{"formula": "trigonal SrAlSiH(01-11)", "sg": "P3m1", "xc": "DFT (r2SCAN)", "remark": "may be polar", "surface energy σ [J/m2]": 0.95}
{"formula": "orthorhombic VCrC(111)", "sg": "P2_12_12", "xc": "DFT (r2SCAN)", "surface energy σ [J/m2]": 2.64}